r2SCAN+rVV10 with HSE06 band edges run on chalcopyrite silver indium ditelluride, In_{i}, in the growth environment that most promotes this defect finished: formation energy (charge +3, Fermi level at VBM) = 0.36 eV
r2SCAN with HSE06 band edges run on calcium difluoride [#62], Mg_{Ca}, in the growth environment that most promotes this defect (remark: further charges may be stable) finished: formation energy (charge 0, Fermi level at VBM) = 0.81 eV
r2SCAN with HSE06 band edges run on Y3ONS2 [#12], v_{S}, 4i site at (0.22, 0, 0.15), under the growth conditions most favorable for the defect (remark: further charges may be stable) finished: formation energy (charge +1, Fermi level at VBM) = -0.67 eV
r2SCAN+rVV10 with HSE06 band edges run on ZnMoTeO6 [#18], v_{Mo}, in the growth environment that most promotes this defect finished: formation energy (charge +2, Fermi level at VBM) = 2.65 eV, formation energy (charge +1, Fermi level at VBM) = 3.95 eV, formation energy (charge 0, Fermi level at VBM) = 5.43 eV, formation energy (charge -1, Fermi level at VBM) = 7.11 eV, formation energy (charge -2, Fermi level at VBM) = 8.56 eV
r2SCAN with HSE06 band edges run on majindeite (Mg2Mo3O8), N_{O}, Wyckoff 2a (0, 0, 0.05), at the chemical potential limit that most favors the defect finished: formation energy (charge 0, Fermi level at VBM) = 1.44 eV
r2SCAN with HSE06 band edges run on pyrochlore bismuth platinate, Pb_{Bi}, atomic chemical potentials pinned by the products of host decomposition finished: formation energy (charge -1, Fermi level at VBM) = 1.39 eV
r2SCAN with HSE06 band edges run on ceria (cerium(IV) oxide) [#225], Tm_{Ce}, in the growth environment that most promotes this defect (remark: further charges may be stable) finished: formation energy (charge +2, Fermi level at VBM) = -0.62 eV, formation energy (charge +1, Fermi level at VBM) = 0.35 eV
r2SCAN with HSE06 band edges run on Na3BP2 [#14], Gd_{Na}, Wyck. 4e, frac. coords 0.24 0.07 0.98, defect's lowest-energy growth limit finished: formation energy (charge +2, Fermi level at VBM) = -0.11 eV